DFT results

With r2SCAN meta-GGA, we obtain for Sn substituting for Si in Zr2Si in I4/mcm (1 in 8) a cell length a of 6.672 Å, a unit-cell parameter c of 5.350 Å, a ⟨d⟩ from the doped site to its 10 NNs of 2.886 Å and a volumetric strain based on volume per atom of 2.304 %.

Calculations on a neutral Br interstitial (Br_i) in SnBr2 in Pnma (24-atom supercell, Sn-rich conditions) with HSE06 hybrid DFT (remark: doubtful: it includes the strain energy of another functional's geometry) yield a formation enthalpy of 3.05 eV.

Calculations on BaPd6Ge4 in P-6m2 with r2SCAN+rVV10 yield a DOS within ~0.4 eV of EF of 0.410 states/eV per atom.

Calculations on a neutral O interstitial (O_i) in Mo5VGe2 in P-4m2 (32-site supercell) with r2SCAN meta-GGA yield a DOS within ~0.4 eV of EF of 0.499 states/eV per atom.

With DFT (PBEsol), we obtain for the neutral Se vacancy (V_Se) (4-fold site) in a sheet of AgBSe2 (pure-element reservoirs, 32-atom supercell) a formation enthalpy of 1.96 eV.

Calculations on Ag substituting for Mg in Mg2GeO4 in Fd-3m (1 in 16) with r2SCAN meta-GGA yield a ΔE_sub of 7.18 eV.

With DFT-LDA, we obtain for Sn2CuCo in P-3m1 (remark: doubtful: it includes the strain energy of another functional's geometry) a ΔHf of 0.01 eV atom⁻¹.

Calculations on the (100) surface of YCo2Ge2 in P4/nmm (8.0 Å film) with DFT (PBEsol) yield a WF of 4.19 eV.